Computed values

[HSE06] Al2O3 on As-terminated GaAs(001), Al atom (bonded to 5 O at 1.86 to 1.95 Å; 2.2 Å into the amorphous Al2O3 from the interface) in a stack (remark: one small model of the interface): Al IAO charge (ground state) = 1.21 e
[HSE06] amorphous Al2O3 on amorphous SiO2, Al atom (bonded to 4 O at 1.75 to 1.85 Å; 3.6 Å from the defect's centre; 1.5 Å into the amorphous Al2O3 from the interface) at interstitial H (charge +1; 4.0 Å into the amorphous Al2O3 from the interface) in a stack (remark: one small model of the interface): Al IAO charge (ground state) = 1.37 e